Calculated properties

[HSE06 with spin–orbit coupling] HgxZn1−xTe (x = 0.5)/InxAl1−xSb (x = 0.4375) heterojunction on Hg0.5Zn0.5Te(110): Ev(Hg0.5Zn0.5Te) - Ev(In0.4375Al0.5625Sb) = -0.223 eV, theoretical bandgap of Hg0.5Zn0.5Te = 0.709 eV, theoretical bandgap of In0.4375Al0.5625Sb = 1.125 eV
[HSE06 with spin–orbit coupling] AlxGa1−xAs (x = 0.5625)/Si0.0625Ge0.875Sn0.0625 heterojunction on Ge(110): Ev(Al0.5625Ga0.4375As) - Ev(Si0.0625Ge0.875Sn0.0625) = -1.017 eV, theoretical bandgap of Al0.5625Ga0.4375As = 1.941 eV, theoretical bandgap of Si0.0625Ge0.875Sn0.0625 = 0.595 eV
[a dielectric-dependent hybrid with spin–orbit coupling] CaxPb1−xTiO3 (x = 0.5)/KTaxNb1−xO3 (x = 0.75) heterojunction on Ca0.5Pb0.5TiO3(001): Ev(Ca0.5Pb0.5TiO3) - Ev(KTa0.75Nb0.25O3) = 1.647 eV, theoretical bandgap of Ca0.5Pb0.5TiO3 = 2.221 eV, theoretical bandgap of KTa0.75Nb0.25O3 = 3.585 eV
[HSE06 with spin–orbit coupling] MgS/Si1−xGex (x = 0.9375) heterojunction on GaAs(110): Ev(MgS) - Ev(Si0.0625Ge0.9375) = -3.258 eV, theoretical bandgap of MgS = 4.532 eV, theoretical bandgap of Si0.0625Ge0.9375 = 0.736 eV
[a dielectric-dependent hybrid with spin–orbit coupling] LaScxLu1−xO3 (x = 0.75)/SrZrO3 heterojunction on SrZrO3(001): Ev(LaSc0.75Lu0.25O3) - Ev(SrZrO3) = 0.746 eV, theoretical bandgap of LaSc0.75Lu0.25O3 = 6.015 eV, theoretical bandgap of SrZrO3 = 5.925 eV
[a dielectric-dependent hybrid with spin–orbit coupling] PbTiO3/SrZrxSn1−xO3 (x = 0.75) heterojunction on KTaO3(001): Ev(PbTiO3) - Ev(SrZr0.75Sn0.25O3) = 1.656 eV, theoretical bandgap of PbTiO3 = 2.368 eV, theoretical bandgap of SrZr0.75Sn0.25O3 = 6.425 eV
[a dielectric-dependent hybrid with spin–orbit coupling] BaxPb1−xSnO3 (x = 0.5)/PbSnO3 heterojunction on Ba0.5Pb0.5SnO3(001): Ev(Ba0.5Pb0.5SnO3) - Ev(PbSnO3) = -0.478 eV, theoretical bandgap of Ba0.5Pb0.5SnO3 = 3.025 eV, theoretical bandgap of PbSnO3 = 3.043 eV
[a dielectric-dependent hybrid with spin–orbit coupling] SrSn0.75Ti0.25O3/PbHf0.5Ti0.5O3 on SrSn0.75Ti0.25O3(001): Ev(SrSn0.75Ti0.25O3) - Ev(PbHf0.5Ti0.5O3) = -1.196 eV, theoretical bandgap of SrSn0.75Ti0.25O3 = 5.160 eV, theoretical bandgap of PbHf0.5Ti0.5O3 = 3.280 eV